DFT results

Task: estimate the PBEsol ΔSCF on r2SCAN+rVV10 geometries result for a C atom (bonded to 2 H, O and C) of intact adsorbed EtOH on adsorbate-free Ru (0001) facet (coverage 0.99 per nm²).
Answer: core-level C 1s binding energy (from the Fermi level, calibrated to one measured line) 286.18 eV